{"compound": "AlH(N(CH3)2)* → Al(N(CH3)2)* + H* on Mo(110)", "method": "r2SCAN+rVV10//rev-vdW-DF2", "remark": "the same calculation in rev-vdW-DF2 missed its lab check; a bond is so stretched that an adsorbate may be little more than its pieces", "forward activation barrier from the adsorbed reactant [eV]": 0.02}
{"compound": "ZnO (zinc monoxide)", "system": "S(O)–S(O) center, charge +2, atom: S with 1 S at 2.16 Å and 4 Zn at 2.33 to 2.74 Å, part of the defect", "method": "HSE06 ΔSCF on r2SCAN geometries", "remark": "such values missed their lab check, which had only other elements", "S 2p binding energy minus that of sulfur substituting for oxygen in charge state 0 [eV]": 2.71}
{"compound": "vacancy of oxygen at the 180-degree domain wall on (010) in polar orthorhombic (Pca21) Hf0.5Zr0.5O2", "system": "tetragonal distortion in antiphase across a Pbca-like boundary, polar layers not offset, cation planes alternating along the c axis, net charge +2, defect at nonpolar parent coordinates (0.25, 0.75, 0.25), O site of coordination number 3, 53 Å² of boundary per defect, boundary motion with O traversing the cation plane", "method": "r2SCAN+rVV10", "remark": "not checked against measurements; uncorrected for its images' field, which can attract the wall", "barrier to the wall stepping through the defect in the more favourable direction [eV]": 0.943, "domain-wall step barrier through the defect, harder direction [eV]": 1.066, "highest overall energy barrier for domain-wall motion past the defect in the easier direction [eV]": 1.116, "overall migration barrier of the domain wall past the defect in the harder direction [eV]": 1.117}
{"compound": "gaseous Hf(NMe2)2", "system": "name: bis(dimethylamido)hafnium", "method": "ωB97M-V without VV10//ωB97X-D3(BJ)", "permanent dipole moment (PDM) [D]": 0.88}